DFT results

Calculations on orthorhombic CoAlB (Pmmm, No. 47) with r²SCAN yield a formation energy of -0.27 eV per atom.
With r²SCAN, we obtain for tetragonal Ca₂ZrO₃ (P4/mmm, No. 123) a formation energy of -2.93 eV per atom.
With r²SCAN+rVV10, we obtain for Cu3Ge2Sb5 (I-43m) a formation energy of 0.30 eV per atom.
Calculations on NiInO3 (P4/mbm) with r²SCAN+U yield a formation energy of -1.20 eV per atom.
Calculations on orthorhombic La₂Er₂In₃Al (Fmm2, No. 42) with r²SCAN yield a formation energy of -0.51 eV per atom.
Calculations on monoclinic Cu₂MnIn₂V₄O₁₆ (C2/m, No. 12) with r²SCAN+U yield a formation energy of -1.97 eV per atom.
With r²SCAN, we obtain for cubic KSrHfNbO₆ (F4̄3m, No. 216) a formation energy of -3.23 eV per atom.
With r²SCAN+rVV10, we obtain for monoclinic CoCu₂GeAs₃ (C2/m, No. 12) a formation energy of -0.06 eV per atom.
With r²SCAN, we obtain for NaFe4Sb12 (P4/mmm) a formation energy of 0.14 eV per atom.
With r²SCAN+rVV10, we obtain for monoclinic Ge₃SiTe₅ (P2₁/c, No. 14) a formation energy of -0.07 eV per atom.
Calculations on Cu2Co3O4 (Pca21) with r²SCAN+U yield a formation energy of -0.97 eV per atom.
Calculations on monoclinic In₂MoO₆ (C2/c, No. 15) with r²SCAN+rVV10 yield a formation energy of -1.99 eV per atom.